Calculated properties

1. BiBrO2Sr (No. 63): PET-OMat-S+D3(BJ) (machine-learned potential) compression modulus 45 GPa
2. Rb2Mg5Sn3 (I4/mmm): PET-OMAD-S (machine-learned potential) heat of formation -0.23 eV/atom
3. O2Ti (No. 137): GW (G0W0@PBE) theoretical direct gap E_g,dir 3.943 eV; vs observed: O2Ti (anatase, I41/amd): smallest direct gap = 3.5 eV
4. As2GeMg (No. 33): GLLB-SC hole eff. mass (directional harmonic avg.) 0.259 m0
5. AlAsGa2Sb2 (No. 44): PBE cell parameter a 4.286 Å, unit-cell parameter b 4.296 Å, length of lattice vector c 18.16 Å, ρ 4.816 g cm⁻³, average nearest-neighbor distance 2.604 Å
6. Fe6MnPt (No. 123): r²SCAN mean density of states in a window of roughly ±0.2 eV centred on E_F 0.626 states/eV per atom, spin polarization near the Fermi level -61.58 %, max. atomic spin moment m_s 3.551 μ_B
7. AuAg2Cd (P3m1): PBE ρ 11.67 g cm⁻³, average nearest-neighbor distance 2.932 Å, cell parameter a 3.002 Å, length of lattice vector c 9.570 Å, mean bond length between the Cd site and its 12 nearest neighbours 2.998 Å
8. MoNbP3Ta (No. 38): optB88-vdW cell volume per atom 15.7 A^3/atom
9. FeNi (No. 166), +1% biaxial strain in the (0001) plane: PBE (remark: doubtful) E_strained − E_unstrained 2.292 meV atom⁻¹
10. CaO6SrTi2 (No. 123), at 8 GPa: PBEsol cell parameter a 3.820 Å, length of lattice vector c 7.637 Å, ρ 4.759 g cm⁻³, average nearest-neighbor distance 2.061 Å, mean bond length between the Ti site and its 6 nearest neighbours 1.910 Å
11. Se8Sn3Zr (No. 164), -1.5% uniaxial strain along [1-100]: PBE+D3(BJ) E_strained − E_unstrained 1.430 meV atom⁻¹, uniaxial stress σ (positive in tension) -1.179 GPa
12. BaO6SrTi2 (No. 123), P4/mmm order with 33% unlike pairs: HSE06 (remark: doubtful: it includes the strain energy of another functional's geometry) energy relative to the Fm-3m ordering -7.143 meV atom⁻¹
13. Rb2Co2As2O7 (Imm2): PBE+U magnetization M 0.00 μB/atom
14. C3HfMoTa (No. 5): PBE mean density of states in a window of roughly ±0.4 eV centred on E_F 0.396 states/eV per atom
15. Ag9AuIn2 (No. 65), -0.8% uniaxial strain along [100]: r²SCAN longest In bond length in the first coordination shell 3.010 Å, average strain perpendicular to the loading direction 0.249 %
16. P2PbSi (No. 160): rev-vdW-DF2 heat of formation 0.07 eV/atom
17. alpha-O4TeV, +4.5% uniaxial strain along [100], other dimensions held: PBE magnetization M 0.17 μB/atom
18. In3Ru (No. 136), +2.4% biaxial strain in the (001) plane: HSE06@PBE (remark: doubtful: the step to a band edge, which was taken from another method's bands, may not hold here) theoretical electronic band gap 0.38 eV
19. GeN4Si2 (No. 160), at 2.5 GPa: CHGNet 0.3.0 (machine-learned potential) cell volume per atom 9.0 A^3/atom
20. Al3AsP2 (No. 156): LDA compression modulus 85 GPa
21. K2NbO6Ta (No. 25), +1.2% shear strain between [001] and [100]: PBE (remark: doubtful: the cells may differ in a second way, such as a distortion that only some of them made, so their differences needn't come from the stated change) average nearest-neighbor distance 2.106 Å, shortest Nb–neighbor distance in the first coordination shell 1.862 Å, longest Nb bond length in the first coordination shell 2.248 Å
22. PbS2Zn (No. 166): WC C44 43.82 GPa, ν_VRH 0.329, v_L (polycrystal) 4.337 km/s, v_t (polycrystal) 2.189 km/s, Debye temperature from elastic constants 266.9 K
23. Ti2WMoC4 (C2/m), +3% biaxial strain in the (001) plane, other dimensions held: PET-MAD-S 1.6 (machine-learned potential) E_strained − E_unstrained 34.10 meV atom⁻¹, average in-plane stress (tensile positive) 16.59 GPa
24. CoNbSi2 (No. 123): PET-OMat-S (machine-learned potential) heat of formation -0.28 eV/atom